NiPt2Se4 (No. 227) | r2SCAN meta-GGA | mean Bader basin volume V_Bader of Ni: 15.2 Å^3 | mean Bader basin volume V_Bader of Pt: 17.5 Å^3 | mean Bader basin volume V_Bader of Se: 21.8 Å^3
CsKRuO4 (P21/m) | r2SCAN meta-GGA | electron density-of-states effective mass: 19 m₀ | effective density of states in the conduction band at room temperature: 2e+21 cm⁻³ | CB1–CB2 separation within the CBM spin channel: 0.01 eV | m*_DOS,h: 19 m₀ | 300 K effective density of valence-band states NV: 2e+21 cm⁻³ | VB1–VB2 splitting in the spin channel of the VBM: 0.00 eV
LiGd2RuO6 (No. 14) | r2SCAN meta-GGA | principal component of the electric field gradient at the lithium site: -0.096 ×10²¹ V/m² | EFG asymmetry (Li): 0.51 | magnitude of e²qQ/h at the Li site: 0.093 MHz | Li NQR frequency ν_NQR (highest line): 0.048 MHz | principal component of the electric field gradient at the gadolinium site: -13.8 ×10²¹ V/m² | EFG asymmetry (Gd): 0.40
MnPd8Zn2 (No. 12) | r2SCAN meta-GGA | NN Pd–Zn separation: 2.60 angstrom | NN Mn–Pd separation: 2.65 angstrom
C10H18CuN2O8 (No. 14) | r2SCAN+rVV10 | formation energy relative to the convex hull: 211 meV/atom | cohesive energy Ec: 4.48 eV/atom | mass per unit volume: 1.74 g/cm³
YScZn2Sn2 (No. 194) | r2SCAN meta-GGA | reflectivity at 450 nm: 48 % | reflectivity at 550 nm: 52 % | reflectivity at 633 nm: 56 % | reflectivity at 650 nm: 56 %
YScW2C3 (Cm) | r2SCAN meta-GGA | volume-specific absorption cross-section σ_abs/V of a small sphere in H₂O (400–700 nm): 18 μm²/μm³ | volume-specific absorption cross-section σ_abs/V of a small sphere in H₂O (700–1350 nm): 6.0 μm²/μm³
Ca3Ga4Ge2 (P-62m) | r2SCAN meta-GGA | ρλ along the worst axis: 23.9 ×10⁻¹⁶ Ω m²
PdZnAl4 (No. 141) | r2SCAN meta-GGA (remark: metallic, and in good metals electrons carry most of the heat) | bulk modulus divided by modulus of rigidity: 2.06 | speed of longitudinal sound waves: 6.05 km s⁻¹ | transverse speed of sound: 3.29 km s⁻¹ | average speed of sound: 3.67 km s⁻¹ | ΘD: 424 K | lower limit of lattice thermal conductivity: 1.1 W/mK
Mn2NiSi (No. 119) | r2SCAN meta-GGA | L* value: 76 | a* value: 1 | CIELAB b*: 1 | chroma C*: 2
SrCuBi (No. 194) | r2SCAN+rVV10 | NN Cu–Bi separation: 2.66 angstrom | NN Sr–Bi separation: 3.46 angstrom
RhPtGa4 (No. 123) | r2SCAN meta-GGA | L* value: 84 | a* value: 7 | CIELAB b*: 24 | chroma C*: 25